{"compound": "Ga3PtSr", "space_group": "#107", "system": "Au_Pt defect, sublattice concentration 1/5", "method": "HSE06", "energy of substitution [eV]": 0.94}
{"compound": "hexagonal WC", "space_group": "P-6m2", "system": "Fe substituting for W, 1 in 18", "method": "BEEF-vdW", "energy of substitution [eV]": 2.05}
{"compound": "1T-platinum diselenide", "space_group": "#164", "system": "Cd_Pt defect, sublattice concentration 1/9", "method": "HSE06+D3(BJ)", "remark": "doubtful: it includes the strain energy of another functional's geometry", "energy of substitution [eV]": 0.90}
{"compound": "CuIr2La2", "space_group": "#12", "system": "Hf_La defect, sublattice concentration 1/12", "method": "rMS-RPBEl", "remark": "doubtful: it includes the strain energy of another functional's geometry", "energy of substitution [eV]": 0.26}
{"compound": "Cd2MgO6Zn3", "space_group": "#6", "system": "In_Cd defect (site 1 of 2), sublattice concentration 1/4", "method": "LDA", "remark": "doubtful: it includes the strain energy of another functional's geometry", "energy of substitution [eV]": -0.95}
{"compound": "Rh6SnSb", "space_group": "Fm-3m", "system": "As substituting for Sn, 1 in 4", "method": "PET-OMat-S (machine-learned potential)", "energy of substitution [eV]": 0.41}
{"compound": "La4PtS2Se", "space_group": "#10", "system": "P_Se defect, sublattice concentration 1/4", "method": "r2SCAN", "energy of substitution [eV]": 0.86}
{"compound": "gamma-N3Nb4", "space_group": "#139", "system": "Zn_Nb defect (5-fold site), sublattice concentration 1/20", "method": "PBEsol", "energy of substitution [eV]": 2.38}
{"compound": "BiSb5Se2Te7", "space_group": "#156", "system": "P_Se defect (3-fold site), sublattice concentration 1/6", "method": "SevenNet-l3i5+D3(BJ) (machine-learned potential)", "energy of substitution [eV]": 0.69}
{"compound": "ordered Sr0.75Ca0.25O", "space_group": "#221", "system": "F_O defect (next to 6 Sr), sublattice concentration 1/16", "method": "PBEsol", "remark": "doubtful", "energy of substitution [eV]": 0.56}
{"compound": "Pd12Sr", "space_group": "#71", "system": "Ag_Pd defect (site 2 of 3), sublattice concentration 1/24", "method": "r2SCAN", "energy of substitution [eV]": -0.30}
{"compound": "Ga3In3PSb5", "space_group": "#8", "system": "Hg_In defect (next to 1 P and 3 Sb), sublattice concentration 1/9", "method": "PBEsol", "energy of substitution [eV]": 0.57}
{"compound": "Ba2Ga4MgZn3", "space_group": "#21", "system": "Co_Zn defect (5-fold site), sublattice concentration 1/9", "method": "optPBE-vdW", "remark": "doubtful: it includes the strain energy of another functional's geometry", "energy of substitution [eV]": 0.69}
{"compound": "Al4TaTi", "space_group": "#119", "system": "Cd_Al defect (next to 8 Al and 4 Ti), sublattice concentration 1/16", "method": "r2SCAN", "energy of substitution [eV]": 0.87}
{"compound": "Mg2ZrIr3", "space_group": "P2/m", "system": "Hf substituting for Zr, 1 in 8", "method": "MACE-MPA-0 (machine-learned potential)", "energy of substitution [eV]": -0.39}
{"compound": "NaCl-type barium oxide", "system": "Si_O defect, sublattice concentration 1/27", "method": "PBEsol", "energy of substitution [eV]": 8.20}
{"compound": "fluorite-type CoSi2", "space_group": "Fm-3m", "system": "Ni substituting for Si, 1 in 32", "method": "SevenNet-0 (machine-learned potential)", "energy of substitution [eV]": -0.35}
{"compound": "CaSi3", "space_group": "#139", "system": "As_Si defect (site 2 of 2), sublattice concentration 1/48", "method": "PET-OMat-S (machine-learned potential)", "energy of substitution [eV]": -0.26}
{"compound": "W2MoS6", "space_group": "P1", "system": "As substituting for S (site 5 of 6), 1 in 24", "method": "rVV10", "energy of substitution [eV]": 1.92}
{"compound": "MgPd14Sb", "space_group": "#123", "system": "Cd_Pd defect (site 1 of 5), sublattice concentration 1/28", "method": "vdW-DF-cx", "remark": "doubtful: it includes the strain energy of another functional's geometry", "energy of substitution [eV]": -0.93}
{"compound": "Se2SnTa", "space_group": "#187", "system": "Bi_Sn defect, sublattice concentration 1/9", "method": "HSE06", "remark": "doubtful", "energy of substitution [eV]": -0.05}
{"compound": "La4O12Ti3", "space_group": "#148", "system": "Ba_La defect (6-fold site), sublattice concentration 1/12", "method": "HSE06", "remark": "doubtful: a missing or small moment may come from starting with too little spin, or none", "energy of substitution [eV]": 5.10}
{"compound": "SrBi2Al2O7", "space_group": "R32", "system": "Sn substituting for Bi, 1 in 8", "method": "SevenNet-0 (machine-learned potential)", "energy of substitution [eV]": -0.22}
{"compound": "CoInNi2Sb", "space_group": "#187", "system": "Sn_In defect, sublattice concentration 1/6", "method": "HSE06", "remark": "doubtful: it includes the strain energy of another functional's geometry", "energy of substitution [eV]": -2.96}
{"compound": "A15 IrNb3", "system": "Ni_Ir defect, sublattice concentration 1/8", "method": "PBEsol", "energy of substitution [eV]": 1.52}
{"compound": "Pt4SSe6Te", "space_group": "P1", "system": "N substituting for S, 1 in 4", "method": "r2SCAN+rVV10", "energy of substitution [eV]": 3.70}
{"compound": "Sn2BiTaO6", "space_group": "R3", "system": "Al substituting for Sn (site 2 of 2), 1 in 8", "method": "rMS-RPBEl", "remark": "doubtful: it includes the strain energy of another functional's geometry", "energy of substitution [eV]": -1.00}
{"compound": "BeHgS2", "space_group": "#115", "system": "In_Hg defect, sublattice concentration 1/8", "method": "LDA", "remark": "doubtful: it includes the strain energy of another functional's geometry", "energy of substitution [eV]": 0.38}
{"compound": "O6Sr2TiZr", "space_group": "#12", "system": "Ba_Sr defect, sublattice concentration 1/6", "method": "r2SCAN", "energy of substitution [eV]": 0.18}
{"compound": "Pd2SbTi", "space_group": "#123", "system": "Ge_Sb defect, sublattice concentration 1/8", "method": "PBEsol", "energy of substitution [eV]": 0.06}
{"compound": "In6MgZr", "space_group": "#123", "system": "Ag_Mg defect, sublattice concentration 1/4", "method": "vdW-DF3-opt1", "remark": "doubtful: it includes the strain energy of another functional's geometry", "energy of substitution [eV]": 0.58}
{"compound": "In2O5Sn", "space_group": "#63", "system": "Ga_In defect, sublattice concentration 1/8", "method": "PBEsol", "energy of substitution [eV]": -0.40}